Simulation summary

ε-Au3In(100) surface, d_slab = 7.1 Å
functional: revPBE+D3
workfunction: 4.43 eV

ThCoPb (No. 189)
functional: DFT (PBEsol)
calculated band gap Eg: 0.00 eV

NbWSe4 (No. 187), Bi(Se) (next to 3 Nb), with 6.25% bismuth
functional: LAK
DOS near EF (about ±0.4 eV): 0.300 states/eV per atom

germanium oxide (No. 141), neutral V(O), supercell of 30 atoms, under germanium-rich conditions
functional: PBE+D3(BJ)
remark: doubtful: it includes the strain energy of another functional's geometry
E_form: 1.82 eV